Computed values

Li₂GeSe₃ (space group Cc, no. 9) / DFT-r2SCAN / ΔH_f: -0.90 eV per atom
CoNi₉Al₂ intermetallic (space group P-1, no. 2) / DFT-r2SCAN / ΔH_f: -0.21 eV per atom